First-principles data

r2SCAN+SOC gives the (101) Mg<sub>2</sub>La<sub>3</sub>Ag surface (P4/mmm, No. 123) (11.0 Å film) a calculated electronic band gap of 0.00 eV. DFT-HSE06 gives the (110) Mg<sub>3</sub>Ir<sub>2</sub>Ag surface (P4/mmm, No. 123) (4.5 Å film) a calculated electronic band gap of 0.00 eV. DFT-PBEsol predicts that Ca<sub>2</sub>SiSe<sub>4</sub> (Cmmm, No. 65) has a calculated electronic band gap of 0.00 eV. DFT-HSE06 gives Sr4CaZn (P4/mmm) a calculated electronic band gap of 0.00 eV. DFT-r2SCAN predicts that MgHfNi<sub>2</sub>Bi<sub>2</sub> (I-42d, No. 122) has a calculated electronic band gap of 0.19 eV. DFT-HSE06 predicts that the (10-10) LaPdIn surface (P-62m, No. 189) (13.1 Å film) has a calculated electronic band gap of 0.00 eV. DFT-PBEsol predicts that the (001) In<sub>2</sub>Cu<sub>2</sub>Sn surface (C2/c, No. 15) (5.7 Å film) has a calculated electronic band gap of 0.00 eV. DFT-HSE06 predicts that the (11-20) IrRhNi<sub>2</sub>Al<sub>4</sub> surface (R-3m, No. 166) (10.4 Å film) has a calculated electronic band gap of 0.00 eV. HSEsol gives Rb<sub>2</sub>K<sub>2</sub>LiAgAs<sub>2</sub> (P-1, No. 2) a calculated electronic band gap of 1.58 eV. HSEsol gives a 2D sheet of monoclinic ReNb3Se8 (No. 8) (2 layers) a calculated electronic band gap of 0.00 eV. HISS+SOC gives the (010) Sr<sub>2</sub>ZnPBi surface (P2<sub>1</sub>/m, No. 11) (4.5 Å film) a calculated electronic band gap of 1.57 eV. DFT-r2SCAN gives the (110) Au<sub>6</sub>Ag<sub>2</sub>Ge surface (Cmmm, No. 65) (13.8 Å film) a calculated electronic band gap of 0.00 eV. DFT (LDA) predicts that Ni6TiSi2Ge2 (Amm2) has a calculated electronic band gap of 0.00 eV. DFT-HSE06 predicts that Au<sub>3</sub>Ag<sub>2</sub>In<sub>4</sub> (P3m1, No. 156) has a calculated electronic band gap of 0.00 eV. DFT-HSE06 predicts that a film with its surfaces parallel to the (100) planes of PdAuAg (about 9 Å thick (on the ordered crystal's own axes), with Cu for the outermost Ag) has a calculated electronic band gap of 0.00 eV. DFT-r2SCAN gives the (010) Hg<sub>2</sub>ZnSeTe<sub>2</sub> surface (Cm, No. 8) (6.6 Å film) a calculated electronic band gap of 1.31 eV.